Calculated properties

compound & symmetry & method & result \\
\hline
Ga2Al3P2Sb3 & R3m, #160 & r2SCAN+SOC & harmonic average of the effective mass of holes over crystal directions 0.158 m_e \\
BaCaSe2O6 & R-3, #148 & PBEsol & harmonic average of the effective mass of holes over crystal directions 3.145 m_e; VRH shear modulus G 23.68 GPa; Young's modulus (Voigt–Reuss–Hill average) 62.00 GPa; elastic stiffness constant C11 114.1 GPa; elastic stiffness constant C12 47.42 GPa \\
K3Na3H4F2 & Cm, #8 & PBEsol & harmonic average of the effective mass of holes over crystal directions 4.845 m_e; VRH shear modulus G 14.08 GPa; Young's modulus (Voigt–Reuss–Hill average) 34.11 GPa; ω_max(Γ) of the simulation cell 881.7 cm⁻¹; formation energy referenced to the P-3m1 phases of K3H2F and Na3H2F 42.73 meV atom⁻¹; isotropic Poisson ratio (VRH) 0.211 \\
AgZn2InSe4 & I-42m, #121 & vdW-DF3-opt2 & harmonic average of the effective mass of holes over crystal directions 0.109 m_e \\